DFT results

compound, space group, case, functional, "electron potential energy discontinuity at the fault, positive if higher on the cation-face side [eV]"
aluminum nitride (AlN), F-43m, "coherent twin interface on the (111) plane, a rotation twin", LDA on r2SCAN geometries, 0.243
gallium nitride (GaN), P63mc, (0001) extrinsic stacking fault, PBEsol on r2SCAN geometries, -0.267
zinc sulfide (ZnS), F-43m, "(111) intrinsic stacking fault, under 3% compressive strain along the plane's normal, counting the work against that constant stress", PBEsol on r2SCAN geometries, 0.025
ZnO, P63mc, I2 stacking fault on (0001), HSE06 on r2SCAN geometries, -0.190
gallium arsenide (GaAs), P63mc, T2 (I3) stacking fault on (0001), PBEsol on r2SCAN geometries, 0.003
boron nitride (BN), P63mc, T2 (I3) stacking fault on (0001), LDA on r2SCAN geometries, -0.084
silicon carbide (SiC), P63mc, "(4,2) stacking fault on (0001), 4H polytype, Zhdanov numbers counted towards the Si face", HSE06 on r2SCAN geometries, -0.130
zinc telluride (ZnTe), F-43m, "hexagonal stacking inclusion, four layers thick, on (111), both faces together", LDA on r2SCAN geometries, -0.057
indium arsenide (InAs), F-43m, (111) extrinsic stacking fault, LDA on r2SCAN geometries, 0.015
aluminum arsenide (AlAs), F-43m, (111) intrinsic stacking fault, HSE06 on r2SCAN geometries, 0.052
ZnSe, F-43m, "coherent twin boundary on (111), a rotation twin", HSE06 on r2SCAN geometries, 0.009
InSb, F-43m, "coherent twin boundary on (111), a rotation twin, under 2% compressive biaxial strain in the plane", LDA on r2SCAN geometries, -0.009